{"formula": "SrIrGaAl3", "sg": "Pmma", "case": "193Ir Mössbauer spectrum", "xc": "r²SCAN", "nuclear quadrupole splitting of Ir [mm/s]": 1.35, "V_zz at the Ir nucleus [×10²¹ V/m²]": 8.40, "electric field gradient asymmetry η at the iridium nucleus": 0.50}
{"formula": "Li2GeO3", "sg": "Cmc21", "case": "Al on Ge's site, in the growth that favours it most", "xc": "r2SCAN with HSE06 band edges", "formation energy at the VBM for charge state 0 [eV]": 2.05, "formation energy at the VBM for charge state -1 [eV]": 3.86}